Calculated properties

At the r²SCAN+rVV10 on rescaled r²SCAN geometries level, He at an interstitial site (He_i) in orthorhombic titanium silicide TiSi (#62) (under 1 bar of He, if no compound forms) (remark: not checked against measurements) shows a log10 of the helium solubility (atoms per host atom) at 100 °C of -59.1, a log10 of the helium solubility (atoms per host atom) at 400 °C of -35.5 and a log10 of the helium solubility (atoms per host atom) at 800 °C of -24.5.

At the r²SCAN+rVV10 on rescaled r²SCAN geometries level, interstitial He in TiSi2 (Cmcm) (under 1 bar of He, if no compound forms) (remark: not checked against measurements) shows a log10 of the helium solubility (atoms per host atom) at 100 °C of -63.2, a log10 of the helium solubility (atoms per host atom) at 400 °C of -38.2 and a log10 of the helium solubility (atoms per host atom) at 800 °C of -26.6.